Simulation summary

We ran ωB97X-D3(BJ) on the transition state of the gas-phase ligand exchange Ir(hfac)(CO)2 + SiH3N(CH3)2 → Ir(N(CH3)2)(CO)2 + SiH3OC(CF3)(CHC(CF3)(O)) (singlet path; hfac: hexafluoroacetylacetonate) and found that its absolute value of the imaginary frequency is 115 cm⁻¹ and its sum of Hirshfeld charges on the atoms of the first reactant is 0.05 e. When the aqueous cleavage of the Si-Si bond of Si(OH)3-SiH2SiH3 (a cluster model of silicon) by HF (3 further explicit waters, etchant at 1 mol/L, associative path) is calculated with DLPNO-CCSD(T)/CBS//B3LYP-D4 plus ωB97M-V/SMD solvation (remark: this method missed its lab check), the G(product complex) − G(separated reactants) at 25 °C is -108.0 kJ/mol. When vacancy-mediated migration of Sn in CTa [Fm-3m] (Ta-site substitutional–vacancy pair, vacancy also on the Ta site) is calculated with PBEsol on r²SCAN geometries (remark: the same calculation in r2SCAN missed its lab check), the extrinsic diffusion activation energy (fixed vacancy concentration) is 5.31 eV. When the reaction O-Zr(NEtMe)3* + OH → O-Zr(NEtMe)2(OH)* + NEtMe (ligand's substitution by a radical; following O-H* + Zr(NEtMe)4 → O-Zr(NEtMe)3* + HNEtMe; the grafted Zr is bonded to two O of the surface) on hydroxylated monoclinic ZrO2(-111), with 4.5 bridging OH per nm² (1.33 nm² cell) is calculated with RPBE//r²SCAN+rVV10 (remark: not checked against measurements), the energy change on going from the separated reactants to the separated products is -3.08 eV. We ran DD-PBE0 on HSE06 geometries on the Sn–Y complex (Sn_{Hf}–Y_{Hf}) in monoclinic HfO2 (charge +1, spin 1, about C1 symmetry, nucleus: O with 3 Hf at 2.15 to 2.20 Å and 1 O at 2.25 Å, 4.55 Å from the atom with the most spin) and found that its isotropic ¹⁷O HFCC is -26.2 MHz, its electron–nuclear dipolar coupling constant T for ¹⁷O (A∥ = A_iso + 2T) is -47.6 MHz, its e²qQ/h for ¹⁷O is -9.79 MHz and its spin density integrated over the atom's Voronoi cell is 0.595 electrons. We ran DD-r²SCAN on the C–C complex (C_{Si}–C_{Si}) in beta-N4Si3 [P6_3/m] (spin-polarized, total moment 1 μB at charge state +1 and 0 μB at charge state 0, not the lowest-energy structure but a metastable one at charge state 0) (remark: the pair isn't bound at some charges) and found that its mass-weighted displacement ΔQ between charge states +1 and 0 is 1.00 amu^½ Å and its ΔR_max between charge states +1 and 0 is 0.15 Å. We ran LAK on r²SCAN geometries on a Zn atom (bonded to 4 O; 3.53 Å from the defect) at an O vacancy (charge 0; the missing O was bonded to 2 Ga and 1 Zn; nearest metals Ga at 1.6 Å, Ga at 1.8 Å, Zn at 2.5 Å, Zn at 3.0 Å and Zn at 3.4 Å) in amorphous oxide of Ga and Zn in the atomic ratio 1:5 (remark: such values missed their lab check; a learned potential made the glass) and found that its C_Q(⁶⁷Zn) is -12.0 MHz. We ran TASK on a P vacancy near the interface of HfO2 on In-terminated InP(001) (2.0 Å into the InP from interface 2, the lower cation-terminated (001) face of InP against HfO2, at a site bonded to 4 In) (remark: one site in one model; includes a wider rearrangement of the stack; the same calculation in HSE06 missed its lab check) and found that its defect transition level (+1/0) above EV of InP is 0.96 eV and its defect transition level (0/-1) above EV of InP is 1.15 eV.